First-principles data

ordered Hf0.5Zr0.5O2 (Pc), biaxial ε∥ = +1%, (001) plane; HSE06@PBE; calculated Eg 5.86 eV
Ge6S3Se2Te (P2/m); PBEsol; formation enthalpy -0.19 eV/atom
ordered In0.5Al0.5P (P3m1), biaxial ε∥ = +1%, (11-20) plane; PBE0@PBE; calculated minimum direct energy gap 2.874 eV [observed: In0.5Al0.5P (alloy, F-43m): smallest direct gap = 2.61 eV (film, 6e+17 carriers per cm³, p-type cladding layer in laser structure, photoreflectance)]
ordered In0.25Ga0.75Se0.25S0.75 (P3m1); r2SCAN+D3(BJ) (remark: doubtful: it includes the strain energy of another functional's geometry); formation enthalpy -0.74 eV/atom
Mo2SeTe3 (P3m1), -1.5% biaxial strain in the (0001) plane; PET-OMAD-S+D3(BJ) (machine-learned potential); volume 21.3 Å^3/atom
WMoTe4 (P-6m2); PBE+D3(BJ); C33 69.69 GPa; C44 30.63 GPa; νH 0.171
In2AlN3 (Cmc2_1); PW91; harmonic mean of the directional hole effective masses 0.340 m_0
layered hexagonal AlN (P63/mmc), at 10 GPa; PW91; bulk modulus K 249 GPa [observed: AlN (wurtzite, P63mc) at ambient pressure: bulk modulus = 210 GPa (300 K, adiabatic, derived from single-crystal stiffnesses)]
Ag5LiF6 (P-3m1), biaxial ε∥ = -3%, (0001) plane; PET-MAD-S 1.6 (machine-learned potential); E_strained − E_unstrained 5.008 meV per atom; avg. in-plane stress (+ = tension) -2.195 GPa
ordered In0.5Ga1.5O3 (R3), under biaxial strain of +3% in the (0001) plane, other dimensions fixed; LDA; harmonic mean of the directional hole effective masses 1.862 m_0; avg. in-plane stress (+ = tension) 14.57 GPa
Cr6PSb5 (R32), at the lattice parameters of Cr6PAs5; PBE; magnetic moment 0.88 Bohr magnetons per atom
Zr6MnTe2 (P-62m), under biaxial strain of +3% in the (10-10) plane, other dimensions fixed; PBE; magnetic moment 0.20 Bohr magnetons per atom